Relaxed structures from a DFT study of Cd on Zn's site at the threading edge (a-type) dislocation in ZnO (P63mc)

They can include metastable forms and reference structures, such as a clean host or a free molecule. Learned potentials proposed many of the starting structures, and made any amorphous part.

The defect in the perfect supercell (CdO336Zn335, charge +2), relaxed in r2SCAN:
672
Lattice="17.7938 -19.6126 0 21.0291 19.6126 0 0 0 10.4225" pbc="T T T"
O 16.178 -14.937 1.972
O 19.411 -14.937 1.972
O 22.65 -14.941 1.966
O 11.32 -12.14 1.967
O 14.552 -12.134 1.969
O 17.794 -12.136 1.964
O 21.037 -12.134 1.969
O 24.268 -12.139 1.966
O 9.704 -9.339 1.966
O 12.937 -9.335 1.966
O 16.175 -9.336 1.965
O 19.413 -9.336 1.965
O 22.651 -9.334 1.966
O 25.884 -9.338 1.965
O 8.088 -6.539 1.966
O 11.322 -6.536 1.965
O 14.558 -6.535 1.965
O 17.794 -6.535 1.965
O 21.03 -6.535 1.965
O 24.267 -6.535 1.965
O 27.5 -6.537 1.965
O 30.734 -6.54 1.965
O 6.472 -3.738 1.966
O 9.706 -3.736 1.965
O 12.942 -3.735 1.965
O 16.177 -3.735 1.965
O 19.412 -3.735 1.965
O 22.647 -3.735 1.965
O 25.882 -3.735 1.965
O 29.116 -3.737 1.965
O 32.351 -3.739 1.965
O 1.624 -0.936 1.972
O 4.857 -0.937 1.964
O 8.091 -0.934 1.965
O 11.326 -0.934 1.965
O 14.56 -0.933 1.965
O 17.795 -0.934 1.964
O 21.029 -0.934 1.964
O 24.263 -0.934 1.965
O 27.498 -0.934 1.965
O 30.732 -0.935 1.965
O 33.966 -0.937 1.964
O 37.199 -0.937 1.972
O 3.24 1.864 1.972
O 6.48 1.871 1.969
O 9.712 1.869 1.966
O 12.945 1.868 1.965
O 16.178 1.868 1.965
O 19.412 1.868 1.965
O 22.645 1.868 1.965
O 25.879 1.868 1.965
O 29.111 1.869 1.966
O 32.343 1.87 1.969
O 35.583 1.863 1.972
O 8.092 4.671 1.966
O 11.326 4.67 1.965
O 14.56 4.669 1.965
O 17.794 4.669 1.965
O 21.029 4.669 1.965
O 24.263 4.669 1.965
O 27.497 4.67 1.966
O 30.732 4.67 1.967
O 33.967 4.671 1.966
O 9.708 7.472 1.966
O 12.942 7.47 1.965
O 16.177 7.47 1.965
O 19.411 7.469 1.965
O 22.646 7.47 1.965
O 25.881 7.47 1.966
O 29.115 7.471 1.966
O 11.324 10.273 1.965
O 14.558 10.27 1.966
O 17.794 10.27 1.966
O 21.029 10.27 1.966
O 24.264 10.27 1.966
O 27.499 10.27 1.966
O 16.175 13.069 1.966
O 19.411 13.071 1.967
O 22.646 13.071 1.967
O 25.883 13.069 1.967
O 17.791 15.867 1.969
O 21.029 15.872 1.966
O 24.266 15.867 1.969
O 17.794 -17.745 2.159
Zn 14.557 -15.876 2.588
Zn 21.031 -15.876 2.588
Zn 17.794 -15.845 2.643
Zn 12.937 -13.074 2.595
Zn 16.173 -13.062 2.591
Zn 19.415 -13.062 2.591
Zn 22.651 -13.074 2.595
Zn 11.322 -10.272 2.593
Zn 14.556 -10.266 2.594
Zn 17.794 -10.268 2.592
Zn 21.032 -10.265 2.594
Zn 24.267 -10.272 2.593
Zn 27.501 -10.273 2.593
Zn 9.706 -7.472 2.593
Zn 12.94 -7.468 2.593
Zn 16.176 -7.468 2.592
Zn 19.412 -7.468 2.592
Zn 22.649 -7.467 2.593
Zn 25.883 -7.471 2.592
Zn 29.117 -7.473 2.592
Zn 4.858 -4.677 2.594
Zn 8.09 -4.672 2.592
Zn 11.324 -4.668 2.592
Zn 14.559 -4.668 2.592
Zn 17.794 -4.668 2.592
Zn 21.029 -4.668 2.592
Zn 24.265 -4.668 2.592
Zn 27.499 -4.67 2.592
Zn 30.732 -4.672 2.592
Zn 3.245 -1.878 2.591
Zn 6.475 -1.871 2.592
Zn 9.709 -1.868 2.592
Zn 12.943 -1.868 2.592
Zn 16.177 -1.868 2.592
Zn 19.412 -1.867 2.592
Zn 22.646 -1.867 2.592
Zn 25.88 -1.868 2.592
Zn 29.114 -1.869 2.592
Zn 32.348 -1.871 2.592
Zn 35.578 -1.878 2.591
Zn 1.645 0.918 2.643
Zn 4.866 0.93 2.591
Zn 8.097 0.933 2.594
Zn 11.329 0.933 2.593
Zn 14.562 0.933 2.592
Zn 17.795 0.934 2.592
Zn 21.028 0.934 2.592
Zn 24.262 0.933 2.592
Zn 27.495 0.933 2.593
Zn 30.726 0.932 2.594
Zn 33.958 0.93 2.591
Zn 37.178 0.918 2.643
Zn 6.474 3.738 2.595
Zn 9.709 3.736 2.593
Zn 12.943 3.735 2.592
Zn 16.177 3.735 2.592
Zn 19.412 3.735 2.592
Zn 22.646 3.735 2.592
Zn 25.88 3.735 2.593
Zn 29.114 3.736 2.593
Zn 32.349 3.738 2.595
Zn 8.091 6.539 2.594
Zn 11.325 6.537 2.593
Zn 14.56 6.536 2.592
Zn 17.794 6.536 2.592
Zn 21.029 6.536 2.592
Zn 24.263 6.536 2.593
Zn 27.498 6.537 2.593
Zn 30.733 6.538 2.594
Zn 12.941 9.337 2.593
Zn 16.176 9.337 2.593
Zn 19.411 9.336 2.593
Zn 22.646 9.336 2.593
Zn 25.881 9.337 2.593
Zn 29.117 9.338 2.593
Zn 14.556 12.137 2.593
Zn 17.793 12.137 2.593
Zn 21.029 12.137 2.594
Zn 24.264 12.137 2.593
Zn 27.502 12.137 2.593
Zn 16.171 14.935 2.594
Zn 19.412 14.938 2.595
Zn 22.646 14.938 2.595
Zn 21.029 17.742 2.588
O 14.552 -15.873 4.566
O 17.794 -15.862 4.622
O 21.036 -15.872 4.566
O 12.939 -13.073 4.574
O 16.174 -13.063 4.569
O 19.415 -13.063 4.569
O 22.65 -13.072 4.573
O 11.322 -10.272 4.572
O 14.557 -10.266 4.572
O 17.794 -10.268 4.571
O 21.032 -10.266 4.572
O 24.266 -10.271 4.571
O 27.5 -10.273 4.571
O 9.706 -7.471 4.571
O 12.941 -7.468 4.571
O 16.177 -7.468 4.57
O 19.412 -7.468 4.57
O 22.648 -7.467 4.571
O 25.882 -7.47 4.571
O 29.116 -7.472 4.571
O 4.857 -4.675 4.572
O 8.09 -4.671 4.571
O 11.325 -4.668 4.571
O 14.559 -4.668 4.57
O 17.794 -4.667 4.57
O 21.029 -4.667 4.57
O 24.264 -4.668 4.57
O 27.498 -4.67 4.57
O 30.732 -4.671 4.571
O 3.243 -1.876 4.569
O 6.474 -1.87 4.571
O 9.709 -1.868 4.57
O 12.943 -1.867 4.57
O 16.177 -1.867 4.57
O 19.412 -1.867 4.57
O 22.646 -1.867 4.57
O 25.88 -1.867 4.57
O 29.114 -1.869 4.57
O 32.349 -1.87 4.571
O 35.58 -1.876 4.569
O 1.631 0.927 4.622
O 4.864 0.931 4.569
O 8.095 0.933 4.572
O 11.328 0.934 4.571
O 14.561 0.934 4.57
O 17.795 0.934 4.57
O 21.028 0.934 4.57
O 24.262 0.934 4.57
O 27.495 0.934 4.571
O 30.728 0.933 4.572
O 33.959 0.931 4.569
O 37.193 0.927 4.622
O 6.474 3.738 4.573
O 9.708 3.737 4.571
O 12.943 3.736 4.571
O 16.177 3.736 4.57
O 19.411 3.736 4.57
O 22.646 3.736 4.57
O 25.88 3.736 4.571
O 29.115 3.736 4.572
O 32.349 3.737 4.574
O 8.09 6.539 4.572
O 11.324 6.538 4.571
O 14.559 6.537 4.571
O 17.794 6.537 4.571
O 21.029 6.537 4.571
O 24.264 6.537 4.571
O 27.498 6.537 4.571
O 30.733 6.538 4.572
O 12.94 9.338 4.571
O 16.176 9.338 4.571
O 19.411 9.338 4.571
O 22.646 9.338 4.571
O 25.882 9.338 4.571
O 29.117 9.339 4.571
O 14.556 12.138 4.571
O 17.793 12.138 4.572
O 21.029 12.138 4.572
O 24.265 12.139 4.572
O 27.502 12.138 4.571
O 16.172 14.937 4.572
O 19.411 14.939 4.574
O 22.647 14.939 4.574
O 21.029 17.736 4.566
Zn 17.794 -17.744 5.211
Zn 16.159 -14.928 5.199
Zn 19.429 -14.928 5.199
Zn 22.652 -14.939 5.202
Zn 11.321 -12.139 5.199
Zn 14.554 -12.133 5.198
Zn 17.794 -12.136 5.199
Zn 21.034 -12.133 5.198
Zn 24.268 -12.138 5.199
Zn 9.705 -9.338 5.199
Zn 12.938 -9.335 5.198
Zn 16.176 -9.335 5.198
Zn 19.412 -9.335 5.197
Zn 22.65 -9.334 5.198
Zn 25.884 -9.337 5.198
Zn 8.088 -6.538 5.198
Zn 11.322 -6.535 5.198
Zn 14.559 -6.535 5.197
Zn 17.794 -6.535 5.197
Zn 21.03 -6.535 5.197
Zn 24.266 -6.534 5.198
Zn 27.5 -6.537 5.198
Zn 30.734 -6.538 5.198
Zn 6.473 -3.737 5.198
Zn 9.707 -3.735 5.197
Zn 12.942 -3.734 5.197
Zn 16.177 -3.734 5.197
Zn 19.412 -3.734 5.197
Zn 22.647 -3.734 5.197
Zn 25.882 -3.734 5.197
Zn 29.116 -3.736 5.197
Zn 32.35 -3.737 5.198
Zn 1.621 -0.956 5.2
Zn 37.202 -0.956 5.199
Zn 4.856 -0.935 5.199
Zn 8.091 -0.934 5.198
Zn 11.326 -0.933 5.197
Zn 14.56 -0.933 5.197
Zn 17.794 -0.933 5.197
Zn 21.029 -0.933 5.197
Zn 24.263 -0.933 5.197
Zn 27.498 -0.934 5.197
Zn 30.732 -0.935 5.198
Zn 33.966 -0.936 5.199
Zn 3.256 1.877 5.2
Zn 6.479 1.869 5.198
Zn 9.711 1.869 5.198
Zn 12.944 1.869 5.198
Zn 16.178 1.869 5.197
Zn 19.412 1.869 5.197
Zn 22.645 1.868 5.197
Zn 25.879 1.869 5.198
Zn 29.112 1.869 5.198
Zn 32.344 1.868 5.198
Zn 35.567 1.876 5.2
Zn 8.092 4.672 5.199
Zn 11.326 4.67 5.198
Zn 14.56 4.67 5.198
Zn 17.794 4.67 5.197
Zn 21.029 4.67 5.198
Zn 24.263 4.67 5.198
Zn 27.497 4.67 5.198
Zn 30.731 4.671 5.199
Zn 33.965 4.673 5.203
Zn 9.708 7.473 5.198
Zn 12.942 7.471 5.198
Zn 16.177 7.471 5.198
Zn 19.411 7.47 5.198
Zn 22.646 7.47 5.198
Zn 25.881 7.471 5.198
Zn 29.115 7.471 5.199
Zn 11.324 10.273 5.198
Zn 14.558 10.271 5.198
Zn 17.793 10.271 5.198
Zn 21.029 10.271 5.199
Zn 24.264 10.271 5.199
Zn 27.499 10.271 5.198
Zn 16.174 13.07 5.198
Zn 19.411 13.071 5.199
Zn 22.647 13.071 5.199
Zn 25.883 13.07 5.199
Zn 17.79 15.869 5.198
Zn 21.029 15.871 5.203
Zn 24.268 15.87 5.198
O 17.794 -17.745 7.216
O 16.154 -14.926 7.173
O 19.434 -14.926 7.173
O 22.654 -14.939 7.181
O 11.319 -12.138 7.178
O 14.552 -12.132 7.176
O 17.794 -12.137 7.178
O 21.037 -12.131 7.176
O 24.269 -12.138 7.178
O 9.704 -9.339 7.177
O 12.937 -9.334 7.176
O 16.176 -9.335 7.176
O 19.413 -9.335 7.176
O 22.652 -9.334 7.176
O 25.885 -9.337 7.177
O 8.088 -6.539 7.176
O 11.322 -6.535 7.176
O 14.559 -6.535 7.176
O 17.794 -6.535 7.176
O 21.03 -6.535 7.176
O 24.267 -6.535 7.176
O 27.5 -6.537 7.176
O 30.734 -6.539 7.176
O 6.473 -3.738 7.176
O 9.707 -3.736 7.176
O 12.942 -3.735 7.176
O 16.177 -3.735 7.176
O 19.412 -3.735 7.176
O 22.647 -3.735 7.176
O 25.882 -3.735 7.176
O 29.116 -3.737 7.176
O 32.35 -3.739 7.176
O 1.621 -0.962 7.173
O 37.202 -0.962 7.173
O 4.856 -0.936 7.178
O 8.091 -0.935 7.176
O 11.326 -0.934 7.176
O 14.56 -0.934 7.176
O 17.795 -0.934 7.176
O 21.029 -0.934 7.176
O 24.263 -0.934 7.176
O 27.498 -0.934 7.176
O 30.731 -0.935 7.176
O 33.967 -0.936 7.178
O 3.261 1.879 7.173
O 6.483 1.87 7.176
O 9.713 1.869 7.176
O 12.945 1.868 7.176
O 16.178 1.868 7.176
O 19.412 1.868 7.176
O 22.645 1.868 7.176
O 25.878 1.868 7.176
O 29.11 1.869 7.176
O 32.341 1.869 7.176
O 35.562 1.879 7.173
O 8.094 4.672 7.178
O 11.327 4.67 7.177
O 14.56 4.669 7.176
O 17.794 4.669 7.176
O 21.029 4.669 7.176
O 24.263 4.669 7.176
O 27.496 4.67 7.177
O 30.73 4.671 7.178
O 33.964 4.673 7.182
O 9.709 7.472 7.177
O 12.942 7.47 7.176
O 16.177 7.47 7.176
O 19.411 7.469 7.176
O 22.646 7.469 7.176
O 25.88 7.47 7.177
O 29.115 7.471 7.177
O 11.324 10.273 7.176
O 14.558 10.27 7.176
O 17.794 10.27 7.177
O 21.029 10.27 7.177
O 24.264 10.27 7.177
O 27.499 10.27 7.177
O 16.174 13.068 7.176
O 19.411 13.069 7.178
O 22.647 13.069 7.178
O 25.884 13.068 7.177
O 17.789 15.865 7.176
O 21.029 15.869 7.182
O 24.269 15.866 7.176
Zn 14.553 -15.874 7.814
Zn 21.036 -15.873 7.814
Zn 17.794 -15.841 7.762
Zn 12.938 -13.071 7.804
Zn 16.171 -13.062 7.807
Zn 19.418 -13.061 7.807
Zn 22.65 -13.07 7.804
Zn 11.322 -10.271 7.804
Zn 14.556 -10.265 7.803
Zn 17.794 -10.268 7.803
Zn 21.033 -10.265 7.803
Zn 24.267 -10.27 7.804
Zn 27.501 -10.273 7.803
Zn 9.706 -7.471 7.804
Zn 12.94 -7.467 7.803
Zn 16.177 -7.468 7.803
Zn 19.412 -7.468 7.803
Zn 22.649 -7.467 7.803
Zn 25.883 -7.47 7.803
Zn 29.116 -7.473 7.803
Zn 4.858 -4.677 7.803
Zn 8.091 -4.671 7.803
Zn 11.324 -4.668 7.803
Zn 14.559 -4.668 7.803
Zn 17.794 -4.668 7.803
Zn 21.029 -4.668 7.803
Zn 24.265 -4.668 7.803
Zn 27.499 -4.67 7.803
Zn 30.732 -4.672 7.803
Zn 3.244 -1.88 7.807
Zn 6.475 -1.871 7.803
Zn 9.709 -1.868 7.803
Zn 12.943 -1.868 7.803
Zn 16.177 -1.868 7.803
Zn 19.412 -1.867 7.803
Zn 22.646 -1.867 7.803
Zn 25.88 -1.868 7.803
Zn 29.114 -1.87 7.803
Zn 32.348 -1.871 7.803
Zn 35.579 -1.88 7.807
Zn 1.649 0.916 7.762
Zn 4.868 0.932 7.807
Zn 8.097 0.933 7.803
Zn 11.329 0.933 7.803
Zn 14.562 0.933 7.803
Zn 17.795 0.934 7.803
Zn 21.028 0.934 7.803
Zn 24.262 0.933 7.803
Zn 27.494 0.933 7.803
Zn 30.726 0.932 7.803
Zn 33.956 0.931 7.807
Zn 37.174 0.915 7.762
Zn 6.477 3.736 7.804
Zn 9.71 3.736 7.804
Zn 12.944 3.735 7.803
Zn 16.177 3.735 7.803
Zn 19.412 3.735 7.803
Zn 22.646 3.735 7.803
Zn 25.88 3.735 7.803
Zn 29.113 3.735 7.804
Zn 32.347 3.735 7.804
Zn 8.091 6.539 7.804
Zn 11.325 6.537 7.803
Zn 14.559 6.536 7.803
Zn 17.794 6.536 7.803
Zn 21.029 6.536 7.803
Zn 24.263 6.536 7.803
Zn 27.498 6.537 7.804
Zn 30.733 6.538 7.804
Zn 12.941 9.337 7.803
Zn 16.176 9.337 7.803
Zn 19.411 9.336 7.804
Zn 22.646 9.336 7.804
Zn 25.882 9.337 7.804
Zn 29.117 9.338 7.804
Zn 14.556 12.136 7.803
Zn 17.793 12.137 7.804
Zn 21.029 12.137 7.804
Zn 24.265 12.137 7.804
Zn 27.502 12.137 7.803
Zn 16.171 14.935 7.803
Zn 19.409 14.937 7.804
Zn 22.649 14.937 7.804
Zn 21.029 17.737 7.814
O 17.794 -15.689 9.724
O 1.78 0.841 9.724
O 37.044 0.84 9.724
O 14.556 -15.875 9.796
O 21.032 -15.874 9.796
O 12.935 -13.07 9.784
O 22.653 -13.069 9.783
O 16.159 -13.027 9.783
O 19.429 -13.027 9.783
O 11.321 -10.27 9.783
O 14.552 -10.253 9.781
O 17.794 -10.257 9.781
O 21.037 -10.253 9.781
O 24.267 -10.269 9.783
O 27.501 -10.273 9.782
O 9.707 -7.472 9.782
O 12.939 -7.463 9.781
O 16.176 -7.463 9.781
O 19.413 -7.463 9.781
O 22.65 -7.462 9.781
O 25.882 -7.47 9.782
O 29.115 -7.473 9.782
O 4.866 -4.686 9.781
O 8.094 -4.673 9.782
O 11.325 -4.667 9.781
O 14.56 -4.666 9.781
O 17.795 -4.666 9.781
O 21.03 -4.666 9.781
O 24.264 -4.666 9.781
O 27.497 -4.67 9.781
O 30.729 -4.674 9.782
O 3.267 -1.906 9.783
O 6.484 -1.875 9.781
O 9.713 -1.869 9.781
O 12.945 -1.867 9.781
O 16.178 -1.866 9.781
O 19.412 -1.866 9.781
O 22.645 -1.866 9.781
O 25.879 -1.867 9.781
O 29.11 -1.87 9.782
O 32.339 -1.876 9.781
O 35.556 -1.907 9.783
O 4.903 0.926 9.783
O 8.109 0.932 9.781
O 11.333 0.934 9.781
O 14.563 0.934 9.781
O 17.795 0.934 9.781
O 21.028 0.934 9.781
O 24.26 0.934 9.781
O 27.49 0.933 9.781
O 30.714 0.931 9.781
O 33.92 0.925 9.783
O 6.478 3.739 9.783
O 9.711 3.737 9.783
O 12.944 3.736 9.782
O 16.178 3.736 9.781
O 19.411 3.736 9.781
O 22.645 3.736 9.782
O 25.879 3.736 9.782
O 29.112 3.737 9.783
O 32.345 3.739 9.783
O 8.092 6.54 9.783
O 11.325 6.538 9.782
O 14.56 6.537 9.782
O 17.794 6.536 9.782
O 21.029 6.536 9.782
O 24.263 6.537 9.782
O 27.497 6.537 9.782
O 30.731 6.539 9.783
O 12.94 9.337 9.782
O 16.176 9.337 9.782
O 19.411 9.336 9.782
O 22.646 9.336 9.782
O 25.881 9.337 9.782
O 29.117 9.338 9.782
O 14.553 12.134 9.782
O 17.793 12.136 9.783
O 21.029 12.136 9.783
O 24.265 12.136 9.783
O 27.504 12.134 9.782
O 16.163 14.926 9.781
O 19.41 14.934 9.784
O 22.648 14.935 9.784
O 21.029 17.741 9.796
Cd 17.794 -17.744 10.401
Zn 16.151 -14.889 10.414
Zn 19.437 -14.889 10.414
Zn 22.657 -14.936 10.41
Zn 11.317 -12.137 10.411
Zn 14.539 -12.115 10.413
Zn 17.794 -12.125 10.406
Zn 21.049 -12.115 10.413
Zn 24.271 -12.136 10.41
Zn 9.703 -9.338 10.41
Zn 12.933 -9.328 10.411
Zn 16.174 -9.331 10.409
Zn 19.414 -9.33 10.409
Zn 22.656 -9.327 10.41
Zn 25.885 -9.336 10.41
Zn 8.089 -6.539 10.409
Zn 11.321 -6.533 10.41
Zn 14.558 -6.533 10.409
Zn 17.794 -6.532 10.409
Zn 21.031 -6.532 10.409
Zn 24.268 -6.532 10.409
Zn 27.5 -6.537 10.409
Zn 30.733 -6.54 10.409
Zn 6.476 -3.741 10.409
Zn 9.708 -3.735 10.409
Zn 12.942 -3.734 10.409
Zn 16.177 -3.733 10.409
Zn 19.412 -3.733 10.409
Zn 22.647 -3.733 10.409
Zn 25.882 -3.734 10.409
Zn 29.114 -3.737 10.409
Zn 32.347 -3.741 10.409
Zn 1.65 -0.982 10.414
Zn 37.172 -0.982 10.414
Zn 4.866 -0.941 10.406
Zn 8.096 -0.935 10.409
Zn 11.328 -0.933 10.409
Zn 14.561 -0.933 10.409
Zn 17.795 -0.932 10.409
Zn 21.029 -0.932 10.409
Zn 24.262 -0.933 10.409
Zn 27.495 -0.933 10.409
Zn 30.727 -0.936 10.409
Zn 33.957 -0.941 10.406
Zn 3.294 1.864 10.414
Zn 6.503 1.873 10.413
Zn 9.72 1.871 10.411
Zn 12.948 1.869 10.409
Zn 16.179 1.869 10.409
Zn 19.412 1.869 10.409
Zn 22.644 1.869 10.409
Zn 25.875 1.869 10.409
Zn 29.103 1.87 10.411
Zn 32.32 1.872 10.413
Zn 35.529 1.864 10.414
Zn 8.095 4.674 10.41
Zn 11.328 4.671 10.41
Zn 14.561 4.67 10.409
Zn 17.794 4.669 10.409
Zn 21.028 4.669 10.409
Zn 24.262 4.67 10.409
Zn 27.495 4.671 10.41
Zn 30.728 4.673 10.411
Zn 33.96 4.675 10.41
Zn 9.71 7.474 10.41
Zn 12.942 7.47 10.409
Zn 16.177 7.47 10.409
Zn 19.411 7.469 10.409
Zn 22.645 7.469 10.409
Zn 25.88 7.47 10.41
Zn 29.114 7.471 10.41
Zn 11.324 10.273 10.409
Zn 14.557 10.268 10.41
Zn 17.794 10.269 10.41
Zn 21.029 10.269 10.41
Zn 24.264 10.269 10.41
Zn 27.5 10.269 10.41
Zn 16.171 13.062 10.411
Zn 19.411 13.067 10.411
Zn 22.646 13.067 10.411
Zn 25.886 13.062 10.411
Zn 17.782 15.847 10.413
Zn 24.276 15.847 10.414
Zn 21.029 15.865 10.41
